Simulation summary

Formula  Symmetry  Case  Functional  Result
Ta5AuS  F-43m  197Au Mössbauer effect  r²SCAN  gold quadrupole splitting Δ 2.53 mm/s; V_zz at the Au nucleus 23.9 ×10²¹ V/m²; quadrupole asymmetry parameter for gold 0.00
Fe2Ni6Ir  C2/m  193Ir Mössbauer effect  r²SCAN  iridium quadrupole splitting Δ 0.59 mm/s; V_zz at the Ir nucleus 3.30 ×10²¹ V/m²; quadrupole asymmetry parameter for iridium 0.99
Sr5AuP  P2_1/m  197Au Mössbauer effect  r²SCAN  gold quadrupole splitting Δ -1.80 mm/s; V_zz at the Au nucleus -16.6 ×10²¹ V/m²; quadrupole asymmetry parameter for gold 0.34
Sr2Ni2Ir  Immm  193Ir Mössbauer spectrum  r²SCAN  iridium quadrupole splitting Δ -1.47 mm/s; V_zz at the Ir nucleus -9.11 ×10²¹ V/m²; quadrupole asymmetry parameter for iridium 0.53
Zr2AuGa3  Cm  197Au Mössbauer effect  r²SCAN  gold quadrupole splitting Δ 1.53 mm/s; V_zz at the Au nucleus 14.1 ×10²¹ V/m²; quadrupole asymmetry parameter for gold 0.39
BaRhIrGa2  I-4m2  193Ir Mössbauer effect  r²SCAN  iridium quadrupole splitting Δ 3.77 mm/s; V_zz at the Ir nucleus 24.5 ×10²¹ V/m²; quadrupole asymmetry parameter for iridium 0.00
Sc3Au2Hg3  P-62m  197Au Mössbauer effect  r²SCAN  gold quadrupole splitting Δ 1.10 mm/s; V_zz at the Au nucleus 10.4 ×10²¹ V/m²; quadrupole asymmetry parameter for gold 0.00
RhIr2InB  P4/mmm  193Ir Mössbauer effect  r²SCAN  iridium quadrupole splitting Δ -2.82 mm/s; V_zz at the Ir nucleus -18.2 ×10²¹ V/m²; quadrupole asymmetry parameter for iridium 0.18
SrIrAl4  Cmcm  193Ir Mössbauer effect  r²SCAN  iridium quadrupole splitting Δ 1.17 mm/s; V_zz at the Ir nucleus 6.88 ×10²¹ V/m²; quadrupole asymmetry parameter for iridium 0.82
Au2CuGe  P4/mmm  197Au Mössbauer effect  r²SCAN  gold quadrupole splitting Δ -1.71 mm/s; V_zz at the Au nucleus -16.1 ×10²¹ V/m²; quadrupole asymmetry parameter for gold 0.00
Ba2Ag2Au  C2/m  197Au Mössbauer effect  r²SCAN  gold quadrupole splitting Δ 2.46 mm/s; V_zz at the Au nucleus 23.1 ×10²¹ V/m²; quadrupole asymmetry parameter for gold 0.18
IrPtZn4Ge2  P-6m2  193Ir Mössbauer spectrum  r²SCAN  iridium quadrupole splitting Δ 0.34 mm/s; V_zz at the Ir nucleus 2.23 ×10²¹ V/m²; quadrupole asymmetry parameter for iridium 0.00
VMoIr2  P4/mmm  193Ir Mössbauer effect  r²SCAN  iridium quadrupole splitting Δ 0.83 mm/s; V_zz at the Ir nucleus 5.10 ×10²¹ V/m²; quadrupole asymmetry parameter for iridium 0.62
Ba3IrPt  R-3m  193Ir Mössbauer effect  r2SCAN+rVV10  iridium quadrupole splitting Δ 3.14 mm/s; V_zz at the Ir nucleus 20.4 ×10²¹ V/m²; quadrupole asymmetry parameter for iridium 0.00
LaRuIrP2  I-4m2  193Ir Mössbauer spectrum  r²SCAN  iridium quadrupole splitting Δ 1.45 mm/s; V_zz at the Ir nucleus 9.43 ×10²¹ V/m²; quadrupole asymmetry parameter for iridium 0.00
Mg5PtAu2  Pbam  197Au Mössbauer effect  r²SCAN  gold quadrupole splitting Δ 0.84 mm/s; V_zz at the Au nucleus 7.49 ×10²¹ V/m²; quadrupole asymmetry parameter for gold 0.61
CoIrGaAl  F-43m  193Ir Mössbauer effect  r²SCAN  iridium quadrupole splitting Δ 0.12 mm/s; V_zz at the Ir nucleus 0.79 ×10²¹ V/m²; quadrupole asymmetry parameter for iridium 0.00
La2AgAu  Pmc2_1  197Au Mössbauer effect  r²SCAN  gold quadrupole splitting Δ -2.08 mm/s; V_zz at the Au nucleus -18.6 ×10²¹ V/m²; quadrupole asymmetry parameter for gold 0.57
NaAuH3  P-1  197Au Mössbauer effect  r2SCAN+rVV10  gold quadrupole splitting Δ -9.30 mm/s; V_zz at the Au nucleus -87.7 ×10²¹ V/m²; quadrupole asymmetry parameter for gold 0.02
IrZn15  P-6m2  193Ir Mössbauer effect  r²SCAN  iridium quadrupole splitting Δ -0.42 mm/s; V_zz at the Ir nucleus -2.74 ×10²¹ V/m²; quadrupole asymmetry parameter for iridium 0.00
Y3Au2Al4  C2/m  197Au Mössbauer spectrum  r²SCAN  gold quadrupole splitting Δ 3.74 mm/s; V_zz at the Au nucleus 34.8 ×10²¹ V/m²; quadrupole asymmetry parameter for gold 0.28
Mg8Au2Ga3  Cmmm  197Au Mössbauer spectrum  r²SCAN  gold quadrupole splitting Δ 0.71 mm/s; V_zz at the Au nucleus 6.55 ×10²¹ V/m²; quadrupole asymmetry parameter for gold 0.34
Ca2Au2Al3  C2/m  197Au Mössbauer effect  r²SCAN  gold quadrupole splitting Δ -1.18 mm/s; V_zz at the Au nucleus -10.9 ×10²¹ V/m²; quadrupole asymmetry parameter for gold 0.33
NiPt2Au  P4mm  197Au Mössbauer effect  r²SCAN  gold quadrupole splitting Δ 0.11 mm/s; V_zz at the Au nucleus 1.02 ×10²¹ V/m²; quadrupole asymmetry parameter for gold 0.00
La3IrAl3Si2  P-62m  193Ir Mössbauer effect  r²SCAN  iridium quadrupole splitting Δ 0.14 mm/s; V_zz at the Ir nucleus 0.91 ×10²¹ V/m²; quadrupole asymmetry parameter for iridium 0.00
RbPbIrCl6  P-31c  193Ir Mössbauer effect  r2SCAN+rVV10  iridium quadrupole splitting Δ 0.23 mm/s; V_zz at the Ir nucleus 1.47 ×10²¹ V/m²; quadrupole asymmetry parameter for iridium 0.00
Pd3PtAu4  I4/mmm  197Au Mössbauer effect  r²SCAN  gold quadrupole splitting Δ 0.24 mm/s; V_zz at the Au nucleus 2.11 ×10²¹ V/m²; quadrupole asymmetry parameter for gold 0.63
CaIrN  P4_2/mmc  193Ir Mössbauer effect  r²SCAN  iridium quadrupole splitting Δ -8.88 mm/s; V_zz at the Ir nucleus -57.5 ×10²¹ V/m²; quadrupole asymmetry parameter for iridium 0.10
CsAuS  Cmcm  197Au Mössbauer effect  r2SCAN+rVV10  gold quadrupole splitting Δ -5.97 mm/s; V_zz at the Au nucleus -56.2 ×10²¹ V/m²; quadrupole asymmetry parameter for gold 0.10
Pd9Au2Zn  P4/mmm  197Au Mössbauer effect  r²SCAN  gold quadrupole splitting Δ 0.06 mm/s; V_zz at the Au nucleus 0.57 ×10²¹ V/m²; quadrupole asymmetry parameter for gold 0.00
BaCaAuTe3  Cmcm  197Au Mössbauer effect  r2SCAN+rVV10  gold quadrupole splitting Δ -0.27 mm/s; V_zz at the Au nucleus -2.38 ×10²¹ V/m²; quadrupole asymmetry parameter for gold 0.59
MnIr2Al8  Immm  193Ir Mössbauer spectrum  r²SCAN  iridium quadrupole splitting Δ -2.16 mm/s; V_zz at the Ir nucleus -13.2 ×10²¹ V/m²; quadrupole asymmetry parameter for iridium 0.64